First-principles data

cubic boron nitride, substitutional copper impurity at the boron site, charge +1, spin 3/2, about Td symmetry, nucleus: N with 3 B at 1.54 Å and 1 Cu at 1.80 Å, 1.8 Å from the atom with the most spin, mean of 4 alike; r2SCAN on HSE06 geometries; ¹⁴N NQCC 0.86 MHz; net unpaired spin inside the atomic Voronoi polyhedron 0.344 electrons